First-principles data

## rubidium cobalt indium chloride RbCoInCl6 (#5)
r²SCAN+U+rVV10 results
magnetic moment at the Co site: 2.68 Bohr magnetons

## Y3AuO6 (P-1)
r²SCAN shifted to the HSE06 gap results
absorption threshold for vertical transitions at α = 1 μm⁻¹: 3.74 eV
calculated absorption onset relative to the band gap: 0.13 eV
absorption threshold for vertical transitions at α = 10 μm⁻¹: 4.28 eV
589 nm absorption coefficient due to k-conserving transitions: 0.00 per μm
theoretical maximum power conversion efficiency of a 0.5 μm thick solar cell from direct absorption: 0.5 %

## Na3PtSb2 (Immm), 121Sb Mössbauer spectrum
r²SCAN+rVV10 results
Sb isomer shift δ (vs. InSb): 0.26 mm/s
Sb Mössbauer quadrupole coupling constant e²qQ: -13.38 mm/s
main component Vzz of the EFG tensor at Sb: 30.5 ×10²¹ V/m²
EFG asymmetry (Sb): 0.37

## rubidium potassium bromide RbKBr2 (#123)
r²SCAN+SOC results
spin splitting ΔEVB: 0.00 meV
k-linear spin-splitting coefficient of the valence band: 0.00 eV Å
magnitude of the conduction-band spin splitting: 0.00 meV
CB spin-splitting coefficient α: 0.00 eV Å